Simulation summary

Q: What does PET-MAD-S 1.6 (machine-learned potential) give for TaNb5Mo4Rh2 (I4/mmm)?
A: The energy of formation is -0.28 eV per atom.

Q: What does r²SCAN+D4 give for antiperovskite La3InO (uniaxial strain ε = +0.75% along [110])?
A: The density of states within about 0.2 eV of the Fermi level is 0.585 states/eV per atom, the energy relative to the unstrained cell is 0.465 meV/atom and the uniaxial stress, positive in tension is 0.742 GPa.

Task: estimate the DFT-PBEsol result for Y2ScPt6Pd3 (C2/m).
Answer: volume 16.3 Å³ per atom

Task: estimate the N12 result for BeCd4S5 (#82).
Answer: mean electron mass 0.19 electron masses

Task: estimate the OFR2 result for Sr2AlNbO6 (strontium aluminum niobate) (#225).
Answer: volume 11.7 Å³ per atom

Q: What does SevenNet-0 (machine-learned potential) give for RbO2Cl (#63) (under biaxial strain of +1% in the (001) plane) (remark: doubtful: it relaxed to a cell whose proportions differ from the given one's by over 8%)?
A: The energy relative to the unstrained cell is 0.364 meV/atom and the mean in-plane stress, positive in tension is 0.260 GPa.

Task: estimate the r²SCAN+SOC result for Y2ZnIn (Amm2).
Answer: volume 25.7 Å³ per atom

Q: What does DFT-PBEsol give for Ir4Ga3Zn (#123)?
A: The density is 15.89 g/cm³, the mean distance to the nearest neighbour is 2.585 Å, the lattice constant a is 3.010 Å, the lattice constant c is 12.04 Å and the mean distance from the Zn site to its 8 nearest neighbours is 2.620 Å.